DFT results

According to HSE06@PBE, ordered In0.5Al0.5Sb (P-4m2, No. 115) (under +4.5% shear between [001] and [110]) has a calculated band gap of 1.1 eV.